Simulation summary

| formula | symmetry | case | functional | result | experimental value |
|---|---|---|---|---|---|
| CuAuS3 | C2/c | - | r2SCAN | total magnetic moment per atom 0.00 μ_B/atom | - |
| Co$_6$(P$_3$O$_{10}$)(P$_2$O$_7$)$_2$ | P2$_1$/m, no. 11 | - | r²SCAN+U | bulk modulus K 100 GPa | - |
| CsNbS$_5$(1 0 1) surface | P2$_1$/c, no. 14 | - | r2SCAN | surface energy σ 0.16 J/m^2 | - |
| PdNb$_2$O$_6$ | P4$_2$/mnm, no. 136 | transition: Néel | HSE06 fit to orders | T_N^MF (HSE06, energy mapping) 88 K; Curie-Weiss temperature from HSE06 energy mapping -75 K | - |
| Mg$_{30}$CoAlO$_{32}$ | P4/mmm, no. 123 | - | r²SCAN+U | bulk modulus K 168 GPa | - |
| Ni$_2$Zn$_3$Si | Fd$\bar{3}$m, no. 227 | - | G₀W₀@r²SCAN | G0W0 quasiparticle lifetime of electrons 2 eV above the Fermi level 14.4 fs; inelastic mean free path of electrons at 2 eV from one-shot GW 9.8 nm; inelastic mean free path of electrons at 5 eV from one-shot GW 2.5 nm; G0W0 hole lifetime at 2 eV 8.0 fs; inelastic scattering length of holes at 2 eV in the G0W0 approximation 0.63 nm | - |
| SrGa$_2$O$_4$ | P2$_1$/m, no. 11 | temperature: 300 | Boltzmann equation in the hybrid HSE06 | average lattice thermal conductivity at room temperature from the Boltzmann transport equation (HSE06) 8.18 W/(m·K); HSE06 Boltzmann-transport lattice thermal conductivity κ$_l$ along the poorest-conducting direction at room temperature 6.17 W/(m·K); κ$_L$,max/κ$_L$,min at room temperature (HSE06, BTE) 1.65; mean ratio of phonon linewidth to phonon frequency at room temperature from the Boltzmann equation with HSE06 force constants 2.37 %; off-diagonal share of the lattice thermal conductivity at room temperature in an HSE06 BTE calculation 5.55 % | - |
| Zn2Ga2O5 | R3m | - | r2SCAN | crystal density 5.94 g/cc; energy relative to competing phases 89 meV atom⁻¹; cohesive energy E$_c$ 4.38 eV per atom | - |
| DyCu4Zn2 | I4/mmm | - | r²SCAN with the coupling to phonons | r2SCAN Sommerfeld coefficient 10.53 mJ/(mol K²) | - |
| Li$_4$CoTeO$_6$ | C2, no. 5 | - | r²SCAN+U, Reuss's bound at 300 K | r2SCAN+U Reuss bulk modulus B$_R$ at room temperature 85.6 GPa | - |
| UHTe | P-6m2 | - | r2SCAN | theoretical VBM–CBM gap 0.00 eV | - |
| β-Nb$_2$C(10$\bar{1}$1) surface | P$\bar{3}$1m, no. 162 | - | r2SCAN | vacuum work function 3.09 eV | - |
| Mg2Cd3Se5 | Cmc21 | temperature: 300, mass of: Mg, mass: 112.4 | Boltzmann equation in r²SCAN+rVV10, with Mg's mass set to 112.4 | off-diagonal share of the phonon thermal conductivity at room temperature from r2SCAN Boltzmann transport with one atomic species assigned a different mass 4.41 %; four-phonon contribution to the total scattering rate of heat-carrying phonons at room temperature with one element's mass modified (BTE, r2SCAN) 28.0 %; phonon mean free path at 50% cumulative lattice thermal conductivity at room temperature (BTE, r2SCAN, one element's mass changed) 140.6 nm; lattice thermal conductivity along the a axis at room temperature from the Boltzmann transport equation in r2SCAN with the atomic mass of one element changed 4.66 W/(m·K); κ$_L$ along b at room temperature (r2SCAN, phonon BTE, modified mass for one element) 4.87 W/(m·K); κ$_L$ along c at room temperature (r2SCAN BTE, mass of one atomic species changed) 5.67 W/(m·K) | - |
| CaIn2P2 | P63/mmc | - | Boltzmann equation in r²SCAN+rVV10 | off-diagonal fraction κ$_{OD}$/κ$_L$ at room temperature (BTE, r2SCAN) 1.70 %; ratio of maximum to minimum directional lattice thermal conductivity at room temperature from the Boltzmann transport equation with the r2SCAN functional 1.15; r2SCAN BTE phonon thermal conductivity κ$_{ph}$ in the direction of poorest heat conduction at room temperature 5.99 W/(m·K); mean relative phonon linewidth at room temperature (BTE, r2SCAN) 1.47 %; κ$_l$,avg (300 K, phonon BTE, r2SCAN) 6.60 W/(m·K) | - |
| PdSO$_4$ | C2/c, no. 15 | - | HSE06 | HSE06 BTE lattice thermal conductivity κ$_L$ in the best-conducting direction at room temperature 10.13 W/(m·K) | - |
| Sr$_2$Ca$_2$Sb$_2$O | I4/mmm, no. 139 | - | r2SCAN | bulk modulus K 49 GPa | - |
| Hf2TiO6 | Pbcn | element: O | HSE06, with a core hole and no reference | mean O 1s BE (HSE06 with a core hole) 526.26 eV | - |
| hexagonal InGaO$_3$ | - | - | HSE06 | theoretical minimum vertical gap between the valence and conduction bands 3.54 eV; crystal density 6.73 g/cc; energy relative to competing phases 10 meV atom⁻¹ | InGaO3 (β-Ga2O3 type, C2/m): band gap 3.3 eV (approximate) |
| cristobalite-type BPO4 | I-4 | - | r2SCAN | BTE-calculated LTC along the a axis at room temperature using r2SCAN 54.68 W/(m·K); lattice thermal conductivity along the b axis at room temperature (BTE, r2SCAN) 54.68 W/(m·K); lattice thermal conductivity along the c axis at room temperature (BTE, r2SCAN) 47.39 W/(m·K); r2SCAN BTE mean free path Λ$_{50}$ at 50% thermal conductivity accumulation at room temperature 49.3 nm; mean κ$_{lat}$ at room temperature with no phonon–isotope scattering (r2SCAN phonon BTE) 52.50 W/(m·K); four-phonon contribution to the total scattering rate of heat-carrying phonons at room temperature (BTE, r2SCAN) 9.1 % | - |
| Al$_2$HfF$_6$ | P$\bar{3}$m1, no. 164 | - | HSE06+D3 | highest Γ-point phonon frequency without LO–TO splitting (HSE06) 656 cm⁻¹ | - |
| Ag$_2$InAlSe$_4$ | I$\bar{4}$, no. 82 | - | r²SCAN+rVV10 | total magnetic moment per atom 0.00 μ_B/atom | - |
| HgGa$_4$As$_4$S(1 0 1) surface | I$\bar{4}$, no. 82 | - | r²SCAN+rVV10 | surface energy σ 0.71 J/m^2 | - |
| WAs14O24 | P1 | - | r²SCANh | theoretical VBM–CBM gap 4.64 eV | - |
| Ba$_3$Ge$_2$B$_6$O$_{16}$ | P$\bar{1}$, no. 2 | - | HSE06 | theoretical minimum vertical gap between the valence and conduction bands 6.40 eV; theoretical band-gap energy (incl. SOC) 6.30 eV | - |